At the DFT-r2SCAN level, cubic UNb$_3$ intermetallic [Fm$\bar{3}$m] shows a volume per atom of 18.9 Å3/atom.